Simulation summary

post-reaction complex of the gas-phase protolysis Ir(CH3O)F5 + CH3OH → Ir(CH3O)2F4 + HF, multiplicity = 4 / ωB97X-D3(BJ) / Ir-F bond length (bond that breaks during the reaction) 3.62 Å / Mayer bond order (MBO) of the Ir–F bond cleaved during the reaction 0.04 / H-O bond length (bond that breaks during the reaction) 2.73 Å / Mayer bond order (MBO) of the H–O bond cleaved during the reaction 0.00 / Ir–O separation for the bond created by the reaction 1.89 Å / Ir–O Mayer BO (bond made in the reaction) 0.99
pre-reaction complex of the gas-phase protolysis IrF6 + H2O2 → Ir(OOH)F5 + HF, multiplicity = 4 / ωB97X-D3(BJ) / Ir-F bond length (bond that breaks during the reaction) 1.99 Å / Mayer bond order (MBO) of the Ir–F bond cleaved during the reaction 0.52 / H-O bond length (bond that breaks during the reaction) 1.10 Å / Mayer bond order (MBO) of the H–O bond cleaved during the reaction 0.70 / Ir–O separation for the bond created by the reaction 3.77 Å / Ir–O Mayer BO (bond made in the reaction) 0.00